Calculated properties

HgZnSe2 [I-42d], Ga_Zn, 1/8 substitution
functional: HSE06
remark: doubtful: it includes the strain energy of another functional's geometry
energy of substitution: 1.09 eV

Zr7TiN8 [P4/mmm], neutral B_i, 32-atom simulation cell
functional: r2SCAN
maximum host-atom displacement Δr_max: 1.444 Å

MnPt8 [I4/mmm]
functional: r2SCAN
length of lattice vector a: 8.331 Å
lattice parameter c: 3.926 Å

4Ha-niobium diselenide, Te_Se (site 3 of 4), 1/24 substitution
functional: rVV10
remark: doubtful: it includes the strain energy of another functional's geometry
energy of substitution: 0.76 eV